La2O14STe4 [P-1] / r2SCAN meta-GGA / modulus of rigidity (G): 19.1 GPa / elastic modulus: 49.8 GPa / Poisson's coefficient ν: 0.30 / crystallographic density Dx: 5.26 g cm⁻³ / bulk modulus B: 39.6 GPa / universal anisotropy: 2.3
Tl2Co(SO4)2·6H2O [P21/c] / HSE06 hybrid DFT / calculated bandgap: 5.0 eV
CN2O2Tm2 [P-3m1] / HSE06 hybrid DFT (remark: 4f levels left out) / calculated bandgap: 5.3 eV
FeCo3 [P4/mmm] / r2SCAN meta-GGA / Im ε_inter at ħω = 3 eV: 15 / Im ε_inter at ħω = 5 eV: 4.6
C12H16Cl6N2O3 [P2/c] / r2SCAN+rVV10 / occupation n_2p per C atom: 2.6 / barycentre of the filled part of the C 2p band referenced to the valence band edge Ev: -4.85 eV / occupation n_1s per H atom: 0.5 / barycentre of the filled part of the H 1s band referenced to the valence band edge Ev: -6.59 eV / occupation n_2p per O atom: 5.0 / barycentre of the filled part of the O 2p band referenced to the valence band edge Ev: -3.87 eV
Hf9SeW4 [P63/mmc] / r2SCAN meta-GGA / average volume of hafnium atoms by Bader partitioning: 18.5 Å³ / average volume of tungsten atoms by Bader partitioning: 23.3 Å³ / average volume of selenium atoms by Bader partitioning: 24.5 Å³
O6Ra2SrU [P21/c] / r2SCAN meta-GGA / main component Vzz of the EFG tensor at Ra: -15.2 ×10²¹ V/m² / asymmetry parameter of the electric field gradient at Ra: 0.08 / main component Vzz of the EFG tensor at Sr: -1.44 ×10²¹ V/m² / asymmetry parameter of the electric field gradient at Sr: 0.83 / Sr quadrupolar coupling constant CQ (absolute value): 10.6 MHz / frequency of the uppermost Sr NQR line: 1.67 MHz
CoPtZn2 [P4/mmm] / r2SCAN meta-GGA / Co 3d projected DOS at the Fermi level (states/eV per Co atom): 0.40 / Pt 5d projected DOS at the Fermi level (states/eV per Pt atom): 0.19 / Zn 3d projected DOS at the Fermi level (states/eV per Zn atom): 0.009
InMgTm [P-62m] / r2SCAN meta-GGA / energy width ΔE of the hyperbolic window: 0.00 eV / mean imaginary part of the interband dielectric function from 800 to 2500 nm: 36
PuC10O2N2H10Cl4 [P-1] / r2SCAN+rVV10 / bulk modulus divided by modulus of rigidity: 3.22 / longitudinal speed of sound: 3.20 km s⁻¹ / shear wave velocity: 1.50 km s⁻¹ / Debye velocity: 1.69 km s⁻¹ / TD: 217 K / lower limit of lattice thermal conductivity: 0.64 W/mK
Ca2InPd [R3m] / r2SCAN+rVV10 / In quadrupolar coupling constant CQ (absolute value): 178 MHz / frequency of the uppermost In NQR line: 29.7 MHz
CdGaF5·7H2O [P-1] / r2SCAN+rVV10 shifted to the HSE06 gap / static refractive index n(0): 1.45 / electronic dielectric constant: 2.10 / 589 nm refractive index: 1.46 / Δn(λ → ∞): 0.025 / birefringence at 589 nm: 0.025 / Abbe no.: 89 [expt.: CdGaF5(H2O)7 (phase not stated): refractive index = 1.45 (at 589 nm)]
C10H10BaO8S2 [C2/c] / r2SCAN+rVV10 shifted to the HSE06 gap / 589 nm refractive index for polarization 5° off the c-axis: 1.75 / refractive index nb at 589 nm: 1.89 / refractive index (589 nm, nearly ⊥ bc plane): 1.92
C18H20CuN2O10S2 [P-1] / r2SCAN+rVV10 / local magnetic moment on N: 0.05 Bohr magnetons / local magnetic moment on Cu: 0.65 Bohr magnetons
K2BiScSe4 [P2/m] / r2SCAN+rVV10 / occupation n_3p per K atom: 6.0 / barycentre of the filled part of the K 3p band referenced to the valence band edge Ev: -13.58 eV / occupation n_6s per Bi atom: 2.0 / barycentre of the filled part of the Bi 6s band referenced to the valence band edge Ev: -9.90 eV / occupation n_6p per Bi atom: 2.3 / occupation n_3d per Sc atom: 1.5
BrSeTe3W [P-1] / r2SCAN+rVV10 / E_above_hull: 35 meV per atom / E_coh per atom: 3.61 eV/atom / crystallographic density Dx: 6.84 g cm⁻³ / E_form (SOC): -0.239 eV/atom
(NH4)2MoCl6 [C2/m] / r2SCAN+U+rVV10 / separation of the two highest valence bands in the VBM spin channel: 0.00 eV
RhZn5 [Cmmm] / r2SCAN meta-GGA / free-carrier plasma frequency: 6.63 eV / vF,rms: 9.16 ×10⁵ m/s / resistivity–mean free path product (ρλ): 10.5 ×10⁻¹⁶ Ω m² / minimum plasma frequency: 5.83 eV / largest intraband plasma frequency: 7.73 eV / resistivity × MFP along the best axis: 7.95 ×10⁻¹⁶ Ω m²
AgBr8CsGa2 [P-3] / r2SCAN+rVV10 / hole effective mass in the ab plane: 4.0 m_0 / effective hole mass along the crystallographic c axis: 5.1 m_0
Ag3Zr4 [I4/mmm] / r2SCAN meta-GGA (remark: metallic, and in good metals electrons carry most of the heat) / bulk modulus divided by modulus of rigidity: 2.62 / longitudinal speed of sound: 4.61 km s⁻¹ / shear wave velocity: 2.32 km s⁻¹ / Debye velocity: 2.60 km s⁻¹ / TD: 282 K / lower limit of lattice thermal conductivity: 0.68 W/mK
Ca5CuZn4 [P4/mmm] / r2SCAN meta-GGA / ΔHf: -0.2 eV/atom
trinickel tellurate [R3] / r2SCAN+U / separation of the two highest valence bands in the VBM spin channel: 0.00 eV
CaFeO3 [Pnma] / r2SCAN+U / average volume of calcium atoms by Bader partitioning: 11.1 Å³ / average volume of iron atoms by Bader partitioning: 6.7 Å³ / average volume of oxygen atoms by Bader partitioning: 11.9 Å³
Cu5Ga2Ir [Pbam] / r2SCAN meta-GGA / Cu–Cu nearest-neighbor distance: 2.52 Å / Cu–Ga nearest-neighbor distance: 2.55 Å / Ir–Ga nearest-neighbor distance: 2.56 Å
anhydrite III (calcium sulphate) [P6422] / r2SCAN+SOC / spin-splitting energy ΔE (VB): 0.00 meV / spin splitting of the conduction band: 0.00 meV
NaSbBr4 [C2] / HSE06 hybrid DFT / calculated minimum direct energy gap: 3.07 eV / calculated band gap with SOC: 2.76 eV / calculated lowest direct bandgap including spin-orbit interaction: 2.92 eV
AgBaSe2 [P4/nmm] / r2SCAN+rVV10 / bare conduction-electron plasma energy Ep: 4.29 eV / lowest unscreened intraband plasma energy over electric-field directions: 0.07 eV / energy of the lowest plasmon mode: 1.98 eV / photon-energy span of the clear window above the plasmon: 0.36 eV / fraction of incident sunlight absorbed by an opaque specimen: 55 % / daylight transmittance of a 10 nm film: 85 %
BiGdO8Sr4 [P2/m] / r2SCAN meta-GGA / Bi quadrupolar coupling constant CQ (absolute value): 514 MHz / frequency of the uppermost Bi NQR line: 83.0 MHz
cerium diphosphide [Cc] / HSE06 hybrid DFT / calculated bandgap: 1.0 eV
CuGaO4Rh [P4122] / r2SCAN+U / ΔHf: -1.3 eV/atom
C17H14ClN3O4S [P-1] / r2SCAN+rVV10 / V/N: 10 A^3/atom
ZrZn3 [P63/mmc] / r2SCAN meta-GGA / free-carrier plasma frequency: 4.16 eV / vF,rms: 4.96 ×10⁵ m/s / resistivity–mean free path product (ρλ): 15.8 ×10⁻¹⁶ Ω m² / minimum plasma frequency: 4.02 eV / largest intraband plasma frequency: 4.23 eV / resistivity × MFP along the best axis: 15.5 ×10⁻¹⁶ Ω m²